Calculated properties

1. tetragonal BiInO₂S in P4mm, at the lattice parameters of BiGaO₂S: HSE06+BSE BSE refractive index at 589 nm 2.868
2. tetragonal ordered Ga₀.₅Al₀.₅N in P4/mmm, under biaxial strain of +2% in the (100) plane, other dimensions fixed: HSE06+BSE BSE refractive index at 589 nm 2.597